We ran GLLB-SC on Ca4SbAsSe (space group P3m1) and found that its me* is 0.73 m₀.
When BaSrAlNbO6 (space group I4/mmm) is calculated with PBEsol (remark: doubtful), the me* is 0.40 m₀.
When PbMg2IBr5 (space group Pm) is calculated with TPSS (remark: doubtful), the me* is 1.37 m₀.
When Li2Nb2N3F3 (space group C2) is calculated with r2SCAN, the me* is 1.55 m₀.